- Mo(CH₃C(O)CHC(CH₂)O)* → Mo* + CH₃C(O)CHC(CH₂)O* on Mo(321): harmonic transition-state theory on rev-vdW-DF2 (remark: this method missed its lab check on barriers) log10 of the forward rate constant in s⁻¹ at 200 °C 3.5, log10 of the forward rate constant in s⁻¹ at 300 °C 5.1, log10 of the forward rate constant in s⁻¹ at 400 °C 6.2, 300 °C reverse rate constant per site at unit coverages, log10(k/s⁻¹) 5.5
- reaction of a surface-bound acac ligand with one O adatom yielding surface-bound CH₃C(O)CHC(CH₂)O and OH on the (0001) face of Ru, acac: acetylacetonate: harmonic transition-state theory on optB88-vdW//rev-vdW-DF2 (remark: the same calculation in rev-vdW-DF2 missed its lab check on barriers) log10 of the forward reaction rate per site in s⁻¹ at unit coverages and 200 °C 0.1, log10 of the forward reaction rate per site in s⁻¹ at unit coverages and 300 °C 2.4, log10 of the forward reaction rate per site in s⁻¹ at unit coverages and 400 °C 4.0, 300 °C reverse rate constant per site at unit coverages, log10(k/s⁻¹) 3.8